DFT results

r2SCAN run on amorphous InGaZnO4, Zn atom (bonded to 4 O; to 3 O without the defect; 3.12 Å from the defect) at interstitial H (charge -1; as a hydroxyl; nearest metals Ga at 2.4 Å, In at 2.5 Å, In at 2.7 Å, In at 2.9 Å and In at 3.1 Å) (remark: not checked against measurements; a learned potential made the glass; metals trap two of the electrons, and in HSE06 such forms are almost never as stable as charge +1; includes a lasting rearrangement of the glass; without the cell's charged background, about 0.2 eV higher per unit of positive charge; with the core hole its sign may differ) finished: initial-state Zn 1s core-level binding energy shift relative to the Zn average in the defect-free film = 0.31 eV, ΔE_B(Zn 1s, initial state) with respect to the same site in the defect-free cell = -0.51 eV